the asymmetric 61.9° grain boundary (1 -5 5)/(-7 -1 1) (Σ17) in fluorite CoSi2 was studied in DFT (PBEsol) (remark: not checked against measurements; may depend on the cell's size), where its specific grain boundary energy equals 1.04 J/m^2.
Within r2SCAN meta-GGA, the asymmetric 54.0° grain boundary (-2 -11 8)/(-4 -1 2) (Σ63) in CsCl-type NiAl (remark: not checked against measurements; may depend on the cell's size) is found to have a specific grain boundary energy of 1.19 J/m^2.
Within HSE06 hybrid DFT, the Σ21 (111) twist grain boundary in diamond-cubic C (remark: not checked against measurements) is found to have an interfacial energy of the grain boundary of 3.480 J/m^2.
the asymmetric 61.9° grain boundary (1 -5 5)/(-7 -1 1) (Σ17) in CsCl-type ScAl was studied in RPBE (remark: not checked against measurements; a lower structure may exist; may depend on the cell's size), where its specific grain boundary energy equals 0.52 J/m^2.
Within DFT (PBEsol), the (11-22)[1-100] symmetric tilt grain boundary in hcp Ti (remark: the same calculation in r2SCAN missed its lab check; may depend on the cell's size; the boundary is a wide layer; sensitive to the k-points) is found to have an interfacial energy of the grain boundary of 0.137 J/m^2.
Within DFT (PBEsol), Al (fcc) Σ=3 asymmetric tilt boundary, GB planes (55-1)/(117), rotation axis [1-10] (remark: the same calculation in r2SCAN missed its lab check) is found to have an interfacial energy of the grain boundary of 0.333 J/m^2.
Within DFT (PBEsol), the Σ51 (117)[1-10] symmetric tilt grain boundary in diamond-cubic Si (remark: not checked against measurements; may depend on the cell's size) is found to have an interfacial energy of the grain boundary of 0.525 J/m^2.
Within DFT (PBEsol), the Σ43 (335)[1-10] symmetric tilt grain boundary in fluorite NiSi2 (remark: not checked against measurements) is found to have an interfacial energy of the grain boundary of 0.886 J/m^2.
Within RPBE, the asymmetric 90° grain boundary (0 0 -1)/(2 -1 0) in D022 Al3Ti (remark: not checked against measurements) is found to have a specific grain boundary energy of 1.27 J/m^2.
Within RPBE, the Σ3 (111)[1-10] symmetric tilt grain boundary in bcc W (remark: the same calculation in r2SCAN missed its lab check) is found to have an interfacial energy of the grain boundary of 2.274 J/m^2.
hcp Ru (50-52)[1-210] symmetric tilt grain boundary was studied in DFT (PBEsol) (remark: the same calculation in r2SCAN missed its lab check), where its interfacial energy of the grain boundary equals 1.781 J/m^2.
the Σ29(520) symmetric tilt grain boundary about the [001] axis in fcc Cu was studied in RPBE (remark: the same calculation in r2SCAN missed its lab check), where its interfacial energy of the grain boundary equals 0.858 J/m^2.
Within DFT (PBEsol), the asymmetric 56° grain boundary (-7 -3 2)/(-3 -1 6) in θ-CuAl2 (remark: not checked against measurements) is found to have a specific grain boundary energy of 0.45 J/m^2.
Within DFT (PBEsol), the Σ25 (430)[001] symmetric tilt grain boundary in rock-salt MgO (remark: not checked against measurements; may depend on the cell's size) is found to have an interfacial energy of the grain boundary of 1.456 J/m^2.
Within DFT (PBEsol), the Σ19 (331)[1-10] STGB in fcc Ag (remark: the same calculation in r2SCAN missed its lab check) is found to have an interfacial energy of the grain boundary of 0.593 J/m^2.
hcp Zr (11-28)[1-100] symmetric tilt grain boundary was studied in r2SCAN meta-GGA (remark: this method missed its lab check; r2SCAN puts another bulk phase lower; may depend on the cell's size; the boundary is a wide layer), where its interfacial energy of the grain boundary equals 0.631 J/m^2 and its ΔV/A equals -0.02 angstrom.
Within r2SCAN meta-GGA, the (33-61) twin boundary in WC-type WC (remark: not checked against measurements) is found to have a specific grain boundary energy of 4.331 J/m^2 and a ΔV/A of 0.39 angstrom.
the Σ5 (110)/(7-10)[001] asymmetric tilt grain boundary in bcc Ta was studied in DFT (PBEsol) (remark: the same calculation in r2SCAN missed its lab check; may depend on the cell's size), where its interfacial energy of the grain boundary equals 1.602 J/m^2.
the Σ29 (520)[001] symmetric tilt grain boundary in CsCl-type RuAl was studied in DFT (PBEsol) (remark: not checked against measurements; a lower structure may exist), where its interfacial energy of the grain boundary equals 1.464 J/m^2.
the (107)[010] symmetric tilt grain boundary in C11b MoSi2 was studied in DFT (PBEsol) (remark: not checked against measurements), where its interfacial energy of the grain boundary equals 2.127 J/m^2.
Within HSE06 hybrid DFT, the (-112) twin boundary in β-Ga2O3 (remark: not checked against measurements) is found to have an interfacial energy of the grain boundary of 0.644 J/m^2.
the Σ53 (6-41)[11-2] symmetric tilt grain boundary in fcc Ir was studied in RPBE (remark: the same calculation in r2SCAN missed its lab check), where its interfacial energy of the grain boundary equals 1.661 J/m^2.
Within r2SCAN meta-GGA, the (11-24)[1-100] symmetric tilt GB in hcp Re (remark: this method missed its lab check) is found to have a specific grain boundary energy of 1.603 J/m^2 and a ΔV/A of 0.11 angstrom.
Within RPBE, the Σ83 (992)[1-10] symmetric tilt grain boundary in bcc Mo (remark: the same calculation in r2SCAN missed its lab check) is found to have an interfacial energy of the grain boundary of 1.701 J/m^2.
the Sigma 17 (530)[001] symmetric tilt CSL boundary in iron (BCC) was studied in r2SCAN meta-GGA (remark: this method missed its lab check; r2SCAN probably overstates its magnetism), where its interfacial energy of the grain boundary equals 1.345 J/m^2 and its ΔV/A equals 0.33 angstrom.
the Σ17 (410)[001] symmetric tilt grain boundary in rutile SnO2 was studied in HSE06 hybrid DFT (remark: not checked against measurements; a lower structure may exist; may depend on the cell's size), where its interfacial energy of the grain boundary equals 1.612 J/m^2.
the asymmetric 50.1° grain boundary (2 -3 0)/(-2 8 -7) (Σ39) in L12 Ni3Si was studied in DFT (PBEsol) (remark: not checked against measurements), where its specific grain boundary energy equals 1.52 J/m^2.
the Σ3 (112)[1-10] symmetric tilt grain boundary in L12 Al3Sc was studied in r2SCAN meta-GGA (remark: not checked against measurements), where its specific grain boundary energy equals 0.94 J/m^2 and its ΔV/A equals 0.29 angstrom.
Within r2SCAN meta-GGA, the Σ7 (21-30)[0001] symmetric tilt grain boundary in AlB2-type TiB2 (remark: not checked against measurements) is found to have a specific grain boundary energy of 2.799 J/m^2 and a ΔV/A of 0.09 angstrom.
Within r2SCAN meta-GGA, the Σ13 (320)[001] symmetric tilt grain boundary in rock-salt TiC (remark: not checked against measurements) is found to have a specific grain boundary energy of 2.464 J/m^2 and a ΔV/A of 0.14 angstrom.
Within RPBE, the (10-11)[1-210] symmetric tilt grain boundary in hcp Hf (remark: the same calculation in r2SCAN missed its lab check; sensitive to the k-points) is found to have an interfacial energy of the grain boundary of 0.169 J/m^2.
Within RPBE, the Σ7 (321)[-111] symmetric tilt grain boundary in rock-salt ZrN (remark: not checked against measurements) is found to have an interfacial energy of the grain boundary of 2.087 J/m^2.